Simulation summary

[r2SCAN+rVV10] silanol-terminated SiO₂ (α-cristobalite, (101) face) with 4.9 single ≡Si–OH sites per nm², N atom (in C6H20N4Ta; bonded to 2 H and Ta; accepting an H bond from O) of the adsorbed product of the step O-Ta(NMe2)4* + NH3 → O-Ta(NH2)(NMe2)3* + HNMe2 (earlier: Ta(NMe2)5 binds at O-H and loses NMe2 as HNMe2), surface coverage 0.61 nm⁻² (remark: the product may have lower forms): N-H bond distance = 1.01 Å, N-Ta bond distance = 2.03 Å, H···A distance as acceptor A in O–H···A = 1.77 Å, height relative to the topmost heavy atom of the surface before adsorption = 1.3 Å